Task: estimate the DFT-r2SCAN result for tetragonal Al1 Ca1 La1 O4 (I4mm).
Answer: average Ca Bader charge 1.58 e, average La Bader charge 2.11 e, average Al Bader charge 2.58 e and average O Bader charge -1.57 e

Task: estimate the r2SCAN+U+rVV10 result for trigonal Cl6 Cr1 In1 V1 (P312).
Answer: heat of formation -1.36 eV atom⁻¹